Computed values

| Crystal | Symmetry | System | Method | Remark | Result |
|---|---|---|---|---|---|
| cubic RuPtCuAl intermetallic | F-43m | - | DFT (PBEsol) | doubtful | electron spin polarization in an energy window around EF -4.48 %; largest atomic spin magnetic moment 0.179 Bohr magnetons |
| tetragonal AgNi2VS4 (silver nickel vanadium sulfide) | P-42m | - | WC | - | electron spin polarization in an energy window around EF -52.54 %; largest atomic spin magnetic moment 0.535 Bohr magnetons |
| CoNiCl6 | P-31m | - | rev-vdW-DF2 | - | electron spin polarization in an energy window around EF 53.38 %; largest atomic spin magnetic moment 0.735 Bohr magnetons |
| monoclinic MnFe5CoGe (manganese iron cobalt germanide) | P2/m | biaxially strained by +1% in the (100) plane | r2SCAN meta-GGA | - | electron spin polarization in an energy window around EF -28.74 %; largest atomic spin magnetic moment 2.953 Bohr magnetons; energy relative to the unstrained structure 2.632 meV/atom; half-trace of the in-plane stress tensor (compression negative) 3.520 GPa |
| hexagonal Eu2Zn2GeSn | P-6m2 | - | DFT (PBEsol) | - | electron spin polarization in an energy window around EF 88.77 %; arithmetic mean of the Voigt and Reuss shear moduli 37.19 GPa; VRH-averaged elastic modulus E 89.76 GPa; elastic stiffness constant C11 133.5 GPa; elastic stiffness constant C12 33.73 GPa; elastic stiffness constant C13 38.67 GPa |
| tetragonal Sr2LuRuO6 (strontium lutetium ruthenium oxide) | P4/mmm | - | r2SCAN meta-GGA | not the ground state; doubtful | electron spin polarization in an energy window around EF 7.38 % |
| CrPt6Cu | Fm-3m | at 4 GPa | DFT (PBEsol) | - | electron spin polarization in an energy window around EF 21.04 %; largest atomic spin magnetic moment 2.330 Bohr magnetons |
| orthorhombic RuCu2Pt2Pd4 intermetallic | Imm2 | - | DFT-LDA | doubtful: the smearing may have much effect on the result | electron spin polarization in an energy window around EF -1.46 %; largest atomic spin magnetic moment 0.727 Bohr magnetons |